Calculated properties

## As₂TeSe₂ [No. 12]
HSE06 results
calculated bandgap energy: 0.82 eV
observed: As2TeSe2 (amorphous): optical gap 1.01 eV (optical absorption edge)

## Cu2ZnSiTeSe3 [Cm]
HSE06 results
calculated bandgap energy: 1.38 eV

## NaSc₃(H₂PO₃)₆(HPO₃)₂ [No. 2]
HSE06 results
calculated bandgap energy: 7.28 eV

## KNOF₂ [No. 62]
r²SCAN+rVV10 results
calculated bandgap energy: 3.75 eV

## Zn3BeTe4 [I-42m]
r²SCAN+rVV10 results
calculated bandgap energy: 2.28 eV

## WO₃ [No. 14]
r2SCAN results
calculated bandgap energy: 2.22 eV
observed: WO3 (monoclinic): band gap 2.6 eV (approximate value)

## Ba₂ZnO₃ [No. 15]
r²SCANh results
calculated bandgap energy: 4.29 eV

## Ir₂Si₃ [No. 194]
r2SCAN results
calculated bandgap energy: 0.00 eV

## ordered Cd₀.₅Zn₀.₅GeP₂ [No. 82]
G0W0 with spin-orbit coupling results
calculated bandgap energy: 1.87 eV

## BiScTe₃ [No. 160]
HSE06 results
calculated bandgap energy: 1.51 eV

## MgSn₂As₂ [No. 36]
r²SCAN+rVV10 results
calculated bandgap energy: 0.14 eV

## V₂Si₂O₇ [No. 2]
r²SCAN+rVV10 results
calculated bandgap energy: 0.98 eV